Calculated properties

Q: What does r2SCAN give for an In atom (bonded to 6 O; 3.22 Å from the defect) at interstitial H (charge -1; as a hydroxyl; nearest metals Ga at 2.4 Å, Ga at 2.4 Å, Zn at 2.6 Å, Zn at 3.1 Å and Zn at 3.1 Å) in amorphous InGaZnO4 (remark: not checked against measurements; a learned potential made the glass; metals trap two of the electrons, and in HSE06 such forms are almost never as stable as charge +1; includes a lasting rearrangement of the glass; without the cell's charged background, about 0.2 eV higher per unit of positive charge; with the core hole its sign may differ)?
A: The initial-state In 1s core-level binding energy shift relative to the In average in the defect-free film is 0.07 eV and the initial-state In 1s core-level binding energy shift relative to the same atom in the defect-free structure is 0.03 eV.